DFT results

We ran r²SCAN+rVV10 on Tl4Cu3Br10 (I4/mmm, no. 139) and found that its theoretical energy gap is 0.00 eV.
When SnGe4O9 (C2, no. 5) is calculated with HSE06, the theoretical energy gap is 4.67 eV.
We ran r2SCAN on TiMo2Cr2 (Cmcm, no. 63) and found that its theoretical energy gap is 0.00 eV.
When Cm2SiCl2 (P-3m1, no. 164) is calculated with HSE06, the theoretical energy gap is 0.37 eV.